Calculated properties

1T-ZrTe2 in P-3m1 by r2SCAN+D3(BJ) -> N(E) within ~0.4 eV of EF 0.248 states/eV per atom
Ba₃Au₂In₇ in No. 12, neutral boron interstitial (Bᵢ), 36 atoms/cell by DFT (PBEsol) -> N(E) within ~0.4 eV of EF 0.462 states/eV per atom
Ru₅Rh in No. 12, neutral vacancy on the ruthenium sublattice (VRu) (site 3 of 5), 36 atoms/cell by HSE06 hybrid DFT -> N(E) within ~0.4 eV of EF 0.715 states/eV per atom
Ti6Ru7Al16 in Fm-3m, neutral Al-on-Ti antisite, 29-atom cell by DFT (PBEsol) -> N(E) within ~0.4 eV of EF 0.537 states/eV per atom
Ti₁₀VSb₅ in No. 5 by DFT-LDA -> N(E) within ~0.4 eV of EF 1.064 states/eV per atom
Ba₂Au₃Si in No. 25, neutral vacancy on the gold sublattice (VAu) (next to 2 Si), 24 atoms/cell by TM -> N(E) within ~0.4 eV of EF 0.604 states/eV per atom
Sc6Sn2N in Fm-3m, neutral Sn interstitial, 36-atom cell by r2SCAN+SOC -> N(E) within ~0.4 eV of EF 0.971 states/eV per atom
rhombohedral elemental bismuth in No. 166, substitutional strontium (SrBi), 1-in-32 replacement by HISS -> N(E) within ~0.4 eV of EF 0.194 states/eV per atom
Li₂CdGe in No. 225 by AM05 -> N(E) within ~0.4 eV of EF 0.267 states/eV per atom
Ta₂Co in No. 140, gold atom occupying a cobalt lattice site (AuCo), 1-in-8 replacement by v2-sregTM -> N(E) within ~0.4 eV of EF 0.889 states/eV per atom
Mg₂Rh in No. 139, neutral vacancy on the rhodium sublattice (VRh), 27 atoms/cell by HSEsol -> N(E) within ~0.4 eV of EF 0.265 states/eV per atom
Ba2CuO3 in Immm, P substituting for O (next to 1 Cu), 1 in 15 by DFT (PBEsol) -> N(E) within ~0.4 eV of EF 0.229 states/eV per atom